DFT results

SrCuAl2Si (I4mm) / r2SCAN / imaginary part of the dielectric constant due to interband transitions at 0.5 eV: 37 / imaginary part of the dielectric constant due to interband transitions at 0.75 eV: 22 / imaginary part of the dielectric constant due to interband transitions at 1 eV: 16 / imaginary part of the dielectric constant due to interband transitions at 1.25 eV: 9.9 / imaginary part of the dielectric constant due to interband transitions at 1.5 eV: 12 / imaginary part of the dielectric constant due to interband transitions at 2 eV: 16
Ti4NbSiSb2 (I4/mcm) / r2SCAN / imaginary part of the dielectric constant due to interband transitions at 0.5 eV: 68 / imaginary part of the dielectric constant due to interband transitions at 0.75 eV: 56 / imaginary part of the dielectric constant due to interband transitions at 1 eV: 37 / imaginary part of the dielectric constant due to interband transitions at 1.25 eV: 28 / imaginary part of the dielectric constant due to interband transitions at 1.5 eV: 23 / imaginary part of the dielectric constant due to interband transitions at 2 eV: 15
Au$_7$GaGe$_2$ (Cmmm) / r2SCAN / imaginary part of the dielectric constant due to interband transitions at 3 eV: 12 / imaginary part of the dielectric constant due to interband transitions at 5 eV: 5.9
Sn6As2TeSe3 (C2/m) / r²SCAN+rVV10 / imaginary part of the dielectric constant due to interband transitions at 0.5 eV: 24 / imaginary part of the dielectric constant due to interband transitions at 0.75 eV: 4.6 / imaginary part of the dielectric constant due to interband transitions at 1 eV: 1.8 / imaginary part of the dielectric constant due to interband transitions at 1.25 eV: 7.6 / imaginary part of the dielectric constant due to interband transitions at 1.5 eV: 32 / imaginary part of the dielectric constant due to interband transitions at 2 eV: 54